DFT results

carbon dioxide phase III (at 2 GPa) was studied in rVV10 (remark: doubtful: two programs disagree under rVV10), where its direction-averaged hole mass mh (harmonic mean) equals 2.545 m_e.
Within HISS, Sn3IrCe (I4mm, #107) is found to have a computed VBM–CBM gap of 0.0 eV.
Within rev-vdW-DF2, Pb3SiC6 (R3m, #160) is found to have an enthalpy of formation of 1.5 eV atom⁻¹.
Within r²SCAN, IrAl2 (I4_1/amd, #141) (on the lattice of Al2Cu) is found to have a computed VBM–CBM gap of 0.0 eV.
Within rev-vdW-DF2, Cu2Se3 (Cmcm) (+1.6% biaxial strain in the (010) plane) is found to have a mean atomic volume of 21 A^3/atom.
Within GFN1-xTB (tight binding), Al3InBP5 (R3m, #160) (remark: without LO-TO splitting) is found to have a highest-frequency Γ mode without LO–TO splitting of 640 cm⁻¹.
Measurements on unstrained TiB2 (P6/mmm) find a band gap of 0 eV (a metal, no gap). AlB2-type titanium diboride (+1.2% uniaxial strain along [11-20]) was studied in v2-sregTM, where its computed VBM–CBM gap equals 0.0 eV.
Y2SnTe4 (P1) (P1 order) was studied in mTASK, where its computed VBM–CBM gap equals 1.4 eV.